## ZnTa2N4 (space group Fd-3m), hole transport
HSE06 + SOC results
maximum power factor divided by relaxation time at room temperature with a Seebeck coefficient magnitude of at least 100 μV/K: 7.2 ×10¹⁰ W/(m K² s)

## PtSe (space group P42/mmc)
r2SCAN results
F_vib(50 K): 31 meV per atom
F_vib(100 K): 26 meV per atom
F_vib(200 K): 6 meV per atom
F_vib(298 K): -25 meV per atom
F_vib(600 K): -162 meV per atom
F_vib(1000 K): -404 meV per atom

## ordered Cd0.25Zn0.75Se (space group P-4m2)
r2SCAN and r2SCAN+rVV10 results
remark: signs depend on the cell's orientation
Pockels coefficient r51: 2.84 pm/V
Pockels coefficient r13: 2.58 pm/V

## ZnIn2TeSe3 (space group P1)
r2SCAN+rVV10 and r2SCAN results
dimensionless Fröhlich coupling strength for electrons: 0.373
polaronic binding energy of a conduction electron: 9.0 meV
polaron effective mass m*p (electron): 0.15 m0
hole Fröhlich coupling constant: 0.701
h⁺ polaron binding energy: 17 meV
effective LO phonon energy ħω_LO: 24 meV

## 12R-Cs2NaAlF6
r2SCAN results
dimensionless Fröhlich coupling strength for electrons: 4.18
polaronic binding energy of a conduction electron: 160 meV
polaron effective mass m*p (electron): 1.3 m0
hole Fröhlich coupling constant: 30.3
effective LO phonon energy ħω_LO: 36 meV

## Hf2Si (space group I4/mcm), XPS Si 2p signal, reference: silicon, in space group 227
r2SCAN results
binding energy relative to the Fermi level: 98.22 eV
BE shift: -0.57 eV
core-level shift excluding final-state screening: -0.38 eV
final-state contribution to the core-level shift: -0.19 eV

## Ag2CdO4 (space group I41/a)
r2SCAN results
minimum silver–oxygen bond distance d_min: 2.00 angstrom
minimum cadmium–oxygen bond distance d_min: 2.40 angstrom

## Ba4OF6 (space group P42/nmc)
r2SCAN results
one-dimensional r.m.s. amplitude of vibration of barium atoms at 298 K: 0.098 angstrom
one-dimensional r.m.s. amplitude of vibration of oxygen atoms at 298 K: 0.109 angstrom
one-dimensional r.m.s. amplitude of vibration of fluorine atoms at 298 K: 0.123 angstrom

## AuAsO2 (space group C2), T/K = 600
r2SCAN+rVV10 results
lattice thermal conductivity along the a axis: 1.8 W m⁻¹ K⁻¹
lattice contribution to the b-axis thermal conductivity: 0.90 W m⁻¹ K⁻¹
lattice thermal conductivity along the c axis: 0.70 W m⁻¹ K⁻¹

## cubic antiperovskite Ca3BiN, hole transport
r2SCAN + SOC results
remark: The undoped crystal's own electrons and holes change the coefficient by 10 μV/K or more up to 10¹⁸ per cm³ at 600 K and up to 10¹⁹ at 900 K, and the second set's often at heavier doping and lower temperature too. Those values hang on the gap, and on giving electrons and holes the same relaxation time. r2SCAN usually makes a gap too narrow. HSE06 gives these bands a gap of 0.63 eV
Seebeck coefficient (1e+18 cm⁻³ doping, 600 K): 335 μV/K
Seebeck coefficient (1e+19 cm⁻³ doping, 600 K): 216 μV/K
Seebeck coefficient (1e+20 cm⁻³ doping, 600 K): 82 μV/K

## langasite-type Ba3Ga2Ge4O14, T/K = 600
r2SCAN results
lattice thermal conductivity along the a axis within a single 100 nm grain: 1.6 W m⁻¹ K⁻¹
lattice thermal conductivity along the b axis within a single 100 nm grain: 1.6 W m⁻¹ K⁻¹
intragrain lattice thermal conductivity along c for a grain size of 100 nm: 2.1 W m⁻¹ K⁻¹

## AgPdF3 (space group P21/m)
r2SCAN results
ωLO,max: 579 cm^-1

## Ba3Ge6O9N4 (space group P3)
r2SCAN results
largest linear electro-optic coefficient: 0.95 pm/V
maximum electro-optic figure of merit n³r: 6.07 pm/V
largest electro-optic n³r normalised to the permittivity along the field: 0.55 pm/V

## Na2Al2Si3O10·2H2O (space group Fdd2)
r2SCAN results
largest linear electro-optic coefficient: 1.05 pm/V
maximum electro-optic figure of merit n³r: 3.41 pm/V
largest electro-optic n³r normalised to the permittivity along the field: 0.72 pm/V

## AgAlSiSe4 (space group I-4), electrons
r2SCAN + SOC results
Seebeck coefficient (1e+18 cm⁻³ doping, 300 K): -335 μV/K
Seebeck coefficient (1e+19 cm⁻³ doping, 300 K): -158 μV/K
Seebeck coefficient (1e+20 cm⁻³ doping, 300 K): -78 μV/K
Seebeck coefficient (1e+21 cm⁻³ doping, 300 K): -44 μV/K

## EuCuSb (space group P63/mmc)
r2SCAN results
r.m.s. amplitude of thermal vibration of Eu along the c-axis at T = 298 K: 0.096 angstrom
r.m.s. amplitude of thermal vibration of Eu transverse to the c-axis at T = 298 K: 0.099 angstrom
r.m.s. amplitude of thermal vibration of Cu along the c-axis at T = 298 K: 0.146 angstrom
r.m.s. amplitude of thermal vibration of Cu transverse to the c-axis at T = 298 K: 0.093 angstrom
r.m.s. amplitude of thermal vibration of Sb along the c-axis at T = 298 K: 0.109 angstrom
r.m.s. amplitude of thermal vibration of Sb transverse to the c-axis at T = 298 K: 0.080 angstrom

## SrZnPF (space group P4/nmm)
r2SCAN + SOC results
remark: The undoped crystal's own electrons and holes change the coefficient by 10 μV/K or more up to 10¹⁸ per cm³ at 900 K, and the second set's often at heavier doping and lower temperature too. Those values hang on the gap, and on giving electrons and holes the same relaxation time. r2SCAN usually makes a gap too narrow. HSE06 gives these bands a gap of 1.69 eV
intrinsic electrical conductivity divided by the relaxation time at 600 K: 0.00013 ×10¹⁸ per Ω m s
intrinsic electrical conductivity divided by the relaxation time at 900 K: 0.0095 ×10¹⁸ per Ω m s

## HgGeS (space group Pmmn)
r2SCAN+rVV10 results
linear strain along a (%) per 1% increase in volume: 0.13
per cent change in b-axis length for a unit-cell volume change of 1 per cent: 0.24
axial strain εc (%) at a volume strain of 1%: 0.63

## ordered ZnSe0.875S0.125 (space group F-43m)
r2SCAN results
root mean square displacement (RMSD) of sulfur atoms along a single axis at 0 K: 5.0 pm
root mean square displacement (RMSD) of sulfur atoms along a single axis at room temperature: 9.2 pm
root mean square displacement (RMSD) of zinc atoms along a single axis at 0 K: 4.8 pm
root mean square displacement (RMSD) of zinc atoms along a single axis at room temperature: 11.0 pm
root mean square displacement (RMSD) of selenium atoms along a single axis at 0 K: 4.2 pm
root mean square displacement (RMSD) of selenium atoms along a single axis at room temperature: 9.4 pm

## Ag6SiO4(SeO4) (space group I41/amd), at 300 K
r2SCAN results
median phonon MFP for thermal transport: 11 nm
median group velocity of heat-carrying phonons: 1.7 km/s
median relaxation time of heat-carrying phonons: 5.4 ps

## Sr4FeMoO8 (space group C2/m)
r2SCAN+U and HSE06 results
optical permittivity ε_opt: 4.43
lattice contribution to the static dielectric constant: 22.1
index of refraction: 2.11
optical anisotropy Δn: 0.099
below-gap reflectance: 0.127
optical polarizability: 24.9 Å³ per formula unit

## BaZnS2 (space group Pnma)
r2SCAN+rVV10 and r2SCAN results
dimensionless Fröhlich coupling strength for electrons: 1.98
polaronic binding energy of a conduction electron: 62 meV
polaron effective mass m*p (electron): 0.84 m0
effective LO phonon energy ħω_LO: 31 meV

## Hf5BN4 (space group I4/m)
r2SCAN results
average linear coefficient of thermal expansion (CTE) at 100 K: 3.2 ×10⁻⁶ K⁻¹
average linear coefficient of thermal expansion (CTE) at 200 K: 5.3 ×10⁻⁶ K⁻¹
average linear coefficient of thermal expansion (CTE) at room temperature: 6.5 ×10⁻⁶ K⁻¹
average linear coefficient of thermal expansion (CTE) at 400 K: 7.1 ×10⁻⁶ K⁻¹
average linear coefficient of thermal expansion (CTE) at 500 K: 7.4 ×10⁻⁶ K⁻¹
average linear coefficient of thermal expansion (CTE) at 700 K: 7.7 ×10⁻⁶ K⁻¹

## Ca3Zn3Al (space group Cmcm)
r2SCAN results
SC transition temperature (mu star = 0.10): 0.24 K
SC transition temperature (mu star = 0.16): 0.00 K